Calculated properties

H2PO4⁻-induced splitting of the Si–N bond of the water-solvated silicon nitride cluster Si(NH2)2F-NHSiH3, 3 further explicit waters, etchant at 1 mol/L, associative path | LC-ωPBE-D3(BJ)/SMD//B3LYP-D4 (remark: this method missed its lab check) | Gibbs energy of the reactant complex relative to the separated reactants (25 °C) 11.5 kJ/mol | Gibbs energy of the first transition state relative to the separated reactants (Si-O forms and H transfer, 25 °C) 22.4 kJ/mol | Gibbs energy of the first intermediate relative to the separated reactants (adduct, 25 °C) -34.9 kJ/mol | Gibbs energy of the second transition state relative to the separated reactants (H transfer, 25 °C) -7.8 kJ/mol | Gibbs energy of the second intermediate relative to the separated reactants (adduct, 25 °C) -19.8 kJ/mol
Si-N bond breaking by H2O (H3PO4-assisted, aqueous, Si3N4 cluster model Si(NH2)F2-NH2), 3 further explicit waters, etchant at 1 mol/L, associative path | r2SCAN-D4/SMD//B3LYP-D4 (remark: this method missed its lab check) | Gibbs energy of the reactant complex relative to the separated reactants (25 °C) 13.7 kJ/mol | Gibbs energy of the first transition state relative to the separated reactants (Si-O forms and H transfer, 25 °C) 16.9 kJ/mol | Gibbs energy of the first intermediate relative to the separated reactants (adduct, 25 °C) -26.0 kJ/mol | Gibbs energy of the second transition state relative to the separated reactants (H transfer, 25 °C) -25.2 kJ/mol | Gibbs energy of the second intermediate relative to the separated reactants (adduct, 25 °C) -61.8 kJ/mol | Gibbs energy of the third transition state relative to the separated reactants (Si-O forms, 25 °C) -40.6 kJ/mol
aqueous-phase reaction in which HO2⁻ oxidizes the Ge-Ge bond of the germanium model cluster Ge(OH)3-GeH3, 3 further explicit waters, etchant at 1 mol/L, multistep oxidation | PBE0-D3(BJ)/SMD//B3LYP-D4 (remark: this method missed its lab check) | Gibbs energy of the reactant complex relative to the separated reactants (25 °C) 4.5 kJ/mol | Gibbs energy of the first transition state relative to the separated reactants (Ge-O forms, 25 °C) 27.5 kJ/mol | Gibbs energy of the intermediate relative to the separated reactants (adduct, 25 °C) 10.0 kJ/mol | Gibbs energy of the second transition state relative to the separated reactants (Ge-O forms, Ge-Ge breaks, O-O breaks and 2 H transfers, 25 °C) 59.5 kJ/mol | Gibbs energy of the product complex relative to the separated reactants (25 °C) -352.4 kJ/mol
aqueous cleavage of the Si-H bond of Si(SiH3)3-H (a cluster model of silicon) by HF with H3O⁺, 3 further explicit waters, etchant at 1 mol/L, its parts already together, direct path with no adduct | ωB97M-V/C-PCM//B3LYP-D4 (remark: this method missed its lab check) | Gibbs energy of the reactant complex relative to the separated reactants (25 °C) 40.4 kJ/mol | Gibbs energy of the transition state relative to the separated reactants (Si-F forms, Si-H breaks and 3 H transfers, 25 °C) 129.3 kJ/mol | Gibbs energy of the product complex relative to the separated reactants (25 °C) -17.9 kJ/mol
aqueous oxidation of the Si-Si bond of Si(AsH2)(SiH3)(OH)-SiH3 (a cluster model of silicon with arsenic) by HO2⁻, 3 further explicit waters, etchant at 1 mol/L, multistep oxidation | ωB97M-V/SMD//B3LYP-D4 (remark: this method missed its lab check) | Gibbs energy of the reactant complex relative to the separated reactants (25 °C) -11.9 kJ/mol | Gibbs energy of the first transition state relative to the separated reactants (Si-O forms, 25 °C) 19.0 kJ/mol | Gibbs energy of the intermediate relative to the separated reactants (adduct, 25 °C) -7.0 kJ/mol | Gibbs energy of the second transition state relative to the separated reactants (Si-O forms, Si-Si breaks, O-O breaks and H transfer, 25 °C) 17.7 kJ/mol | Gibbs energy of the product complex relative to the separated reactants (25 °C) -538.2 kJ/mol
F⁻ attack on the germanium model cluster GeH2(GeH3)-GeH3 with Ge–Ge bond rupture in aqueous solution, 3 further explicit waters, etchant at 1 mol/L, direct path with no adduct | DLPNO-CCSD(T)/CBS//B3LYP-D4 plus ωB97M-V/SMD solvation (remark: this method missed its lab check) | Gibbs energy of the reactant complex relative to the separated reactants (25 °C) 37.6 kJ/mol | Gibbs energy of the intermediate relative to the separated reactants (with the bond broken and a new group on the center, 25 °C) 145.2 kJ/mol | Gibbs energy of the second transition state relative to the separated reactants (Ge-O forms and H transfer, 25 °C) 178.8 kJ/mol | Gibbs energy of the product complex relative to the separated reactants (25 °C) 85.5 kJ/mol
the aqueous cleavage of the Si-Si bond of SiF2-Si on an edge of a ten-atom cage cut from silicon and capped with H, as on a (100) face (a cluster model of silicon) by water, 3 further explicit waters, in pure water, associative path | ωB97M-V/SMD//B3LYP-D4 (remark: this method missed its lab check) | Gibbs energy of the reactant complex relative to the separated reactants (25 °C) 25.6 kJ/mol | Gibbs energy of the first transition state relative to the separated reactants (Si-O forms and H transfer, 25 °C) 43.1 kJ/mol | Gibbs energy of the first intermediate relative to the separated reactants (adduct, 25 °C) 26.7 kJ/mol | Gibbs energy of the second transition state relative to the separated reactants (Si-Si breaks, 25 °C) 53.6 kJ/mol | Gibbs energy of the second intermediate relative to the separated reactants (with the bond broken and a new group on the center, 25 °C) 46.3 kJ/mol | Gibbs energy of the third transition state relative to the separated reactants (2 H transfers, 25 °C) 52.3 kJ/mol
Si-Br cleavage reaction between the OH⁻ anion and halogen-etched silicon in aqueous media (cluster model: SiH2(SiH3)-Br), 3 further explicit waters, etchant at 1 mol/L, direct path with no adduct | LC-ωPBE-D3(BJ)/SMD//B3LYP-D4 (remark: this method missed its lab check) | Gibbs energy of the reactant complex relative to the separated reactants (25 °C) 32.4 kJ/mol | Gibbs energy of the product complex relative to the separated reactants (25 °C) -91.5 kJ/mol